Simulation summary

formula  symmetry  system  theory  result
NaAlF4  Cmcm  (001) surface, ending in half a plane of F over NaAlF, from the bulk band edges  DFT-HSE06  ionisation energy 11.41 eV
Mg<sub>2</sub>PdO<sub>4</sub>  Cmmm  (010)-oriented surface, terminated by half a layer of PdO<sub>2</sub>, with O beneath, from the bulk band edges  DFT-HSE06  electron affinity (EA) 4.31 eV